We ran PET-OMat-S (machine-learned potential) on 3R-AgNiO2 (under uniaxial strain of -0.8% in the [11-20] direction) and found that its energy relative to the unstrained structure is 0.199 meV per atom and its applied uniaxial stress (σ > 0 for tension) is -0.602 GPa.
We ran DFT (PBEsol) on LiZnNbO4 in P4122 (-1% biaxial strain in the (100) plane) and found that its energy relative to the unstrained structure is 1.683 meV per atom and its avg. in-plane stress (+ = tension) is -2.159 GPa.